Computed values

| formula | symmetry | functional | remark | enthalpy of mixing ΔH_mix from the R-3m end members Sr3V2O8 and Sr3As2O8 [meV per atom] |
|---|---|---|---|---|
| Sr3VAsO8 | R3m | HSE06 | doubtful: it includes the strain energy of another functional's geometry | -0.283 |